Calculated properties

With GGA-PBE, we obtain for TiSiC2 (P3m1) (P3m1 order with 12% unlike pairs) a mass density of 3.516 g/cm3, an average nearest-neighbor distance ⟨d_NN⟩ of 1.950 Å, a unit-cell parameter a of 3.201 Å and a c-axis lattice parameter of 21.28 Å.